DFT results

Task: estimate the DFT-r2SCAN result for monoclinic LaMoO4F in No. 12.
Answer: magnitude of the Mo quadrupole coupling constant 3.68 MHz, Mo NQR frequency ν_NQR (highest line) 1.07 MHz, principal EFG component Vzz at the F site 1.87 ×10²¹ V/m² and electric field gradient asymmetry η at the fluorine nucleus 0.91